Computed values

r2SCAN gives Zr GB diffusion in fcc Cu (along the Σ3(112)[1-10] STGB) (remark: this method missed its lab check) a segregation energy from its most stable site in bulk Cu (negative if bound) of -0.71 eV.